{"formula": "LaPt2Si2", "sg": "P4/nmm, #129", "xc": "GGA-PBEsol", "density of electronic states g(E) within roughly 0.2 eV on either side of the Fermi level [states/eV per atom]": 0.527}
{"formula": "Pb2CGe", "sg": "R3m", "case": "(11-20) surface, 6.1 Å film", "xc": "GGA-PBEsol", "density of electronic states g(E) within roughly 0.2 eV on either side of the Fermi level [states/eV per atom]": 0.319}
{"formula": "MoPt2-type Pt2V", "sg": "Immm, #71", "case": "(0 0 1) slab, 12.6 Å thin film", "xc": "GGA-PBEsol", "density of electronic states g(E) within roughly 0.2 eV on either side of the Fermi level [states/eV per atom]": 1.121}
{"formula": "AgRu", "sg": "P-6m2", "xc": "GGA-PBE", "density of electronic states g(E) within roughly 0.2 eV on either side of the Fermi level [states/eV per atom]": 1.472, "mean Fermi speed [10⁵ m/s]": 3.265}
{"formula": "O4TaV", "sg": "Cmmm, #65", "xc": "GGA-PBE", "density of electronic states g(E) within roughly 0.2 eV on either side of the Fermi level [states/eV per atom]": 0.526, "spin polarisation near the Fermi level [%]": 90.42, "maximum atom-resolved spin moment [μB]": 1.690}
{"formula": "CNSc2", "sg": "P4/mmm, #123", "xc": "GGA-PBE", "density of electronic states g(E) within roughly 0.2 eV on either side of the Fermi level [states/eV per atom]": 0.444, "mean Fermi speed [10⁵ m/s]": 5.201}
{"formula": "SSeTi", "sg": "P3m1, #156", "case": "2D slab, 3L", "xc": "revPBE", "density of electronic states g(E) within roughly 0.2 eV on either side of the Fermi level [states/eV per atom]": 0.231}
{"formula": "δ′-NNb", "case": "(11-20) slab, 4.5 Å thin film", "xc": "vdW-DF-cx", "density of electronic states g(E) within roughly 0.2 eV on either side of the Fermi level [states/eV per atom]": 0.785}
{"formula": "Au", "sg": "Im-3m, #229", "case": "(1 1 1) slab, 17.8 Å thin film", "xc": "PBE+D3", "density of electronic states g(E) within roughly 0.2 eV on either side of the Fermi level [states/eV per atom]": 0.298}
{"formula": "L12 FeNi3", "measured": "ordered moment 3.1 μB (single crystal, for Fe, 300 K, atomically ordered, neutron scattering)", "xc": "DFT-LDA", "density of electronic states g(E) within roughly 0.2 eV on either side of the Fermi level [states/eV per atom]": 0.768, "spin polarisation near the Fermi level [%]": -58.40, "maximum atom-resolved spin moment [μB]": 2.736}
{"formula": "MgAgAs-type AuLuSn", "xc": "GGA-PBE", "density of electronic states g(E) within roughly 0.2 eV on either side of the Fermi level [states/eV per atom]": 0.082}
{"formula": "Zr2Co2In", "sg": "P4/mbm", "case": "(100) surface, 10.6 Å film", "xc": "GGA-PBEsol", "density of electronic states g(E) within roughly 0.2 eV on either side of the Fermi level [states/eV per atom]": 0.787}
{"formula": "L10 NiFe", "sg": "P4/mmm", "case": "(110) surface, 10.5 Å film", "xc": "WC", "density of electronic states g(E) within roughly 0.2 eV on either side of the Fermi level [states/eV per atom]": 0.876, "maximum atom-resolved spin moment [μB]": 2.912}
{"formula": "orthorhombic PtSi", "sg": "Pnma", "case": "(100) surface, 5.6 Å film", "xc": "r2SCAN meta-GGA", "density of electronic states g(E) within roughly 0.2 eV on either side of the Fermi level [states/eV per atom]": 0.525}
{"formula": "SiZr2", "sg": "I4/mcm, #140", "case": "(1 0 1) slab, 8.2 Å thin film", "xc": "DFT-LDA", "density of electronic states g(E) within roughly 0.2 eV on either side of the Fermi level [states/eV per atom]": 0.872}
{"formula": "ordered CoGa0.5Al0.5", "sg": "P4/mmm, #123", "case": "(1 1 0) slab, 4.0 Å thin film", "xc": "GGA-PBEsol", "density of electronic states g(E) within roughly 0.2 eV on either side of the Fermi level [states/eV per atom]": 1.538}
{"formula": "CHf2O", "sg": "R-3m, #166", "xc": "GGA-PBE", "density of electronic states g(E) within roughly 0.2 eV on either side of the Fermi level [states/eV per atom]": 0.260}
{"formula": "As2FeRbZr", "sg": "I-4m2, #119", "case": "(1 0 0) slab, 6.3 Å thin film", "xc": "GGA-PBEsol", "density of electronic states g(E) within roughly 0.2 eV on either side of the Fermi level [states/eV per atom]": 0.637, "spin polarisation near the Fermi level [%]": -40.54, "maximum atom-resolved spin moment [μB]": 2.432}
{"formula": "C11b NbSi2", "sg": "I4/mmm", "case": "(100) surface, 4.9 Å film", "xc": "GGA-PBE", "remark": "doubtful", "density of electronic states g(E) within roughly 0.2 eV on either side of the Fermi level [states/eV per atom]": 0.600}
{"formula": "Cu", "sg": "Fm-3m", "xc": "GGA-PBE", "density of electronic states g(E) within roughly 0.2 eV on either side of the Fermi level [states/eV per atom]": 0.300, "mean Fermi speed [10⁵ m/s]": 10.88}
{"formula": "ordered Cs0.25K0.75", "sg": "P4/mmm, #123", "case": "(1 1 0) slab, 11.3 Å thin film", "xc": "DFT-LDA", "remark": "doubtful", "density of electronic states g(E) within roughly 0.2 eV on either side of the Fermi level [states/eV per atom]": 0.655}
{"formula": "CoGeNiSi", "sg": "Pmc21, #26", "case": "(0 1 0) slab, 11.6 Å thin film", "xc": "DFT-LDA", "density of electronic states g(E) within roughly 0.2 eV on either side of the Fermi level [states/eV per atom]": 0.357}
{"formula": "C2Hf3N", "sg": "C2/m, #12", "case": "(1 0 0) slab, 13.7 Å thin film", "xc": "GGA-PBEsol", "density of electronic states g(E) within roughly 0.2 eV on either side of the Fermi level [states/eV per atom]": 0.230}
{"formula": "Al2LiNi", "sg": "Fm-3m, #225", "case": "(1 1 0) slab, 8.3 Å thin film", "xc": "GGA-PBEsol", "density of electronic states g(E) within roughly 0.2 eV on either side of the Fermi level [states/eV per atom]": 0.390}